Calculated properties

Calculations on the Li_Ga–Mn_Ga complex in wurtzite GaN (charge -2, spin 2, about Cs symmetry, nucleus: Ga with 4 N at 1.91 to 1.95 Å, 3.22 Å from the atom with the most spin) with DD-PBE0 on HSE06 geometries yield a quadrupole coupling eQVzz/h of ⁶⁹Ga of -7.94 MHz and a net spin on the atom (in its Voronoi cell) of 0.009 electrons.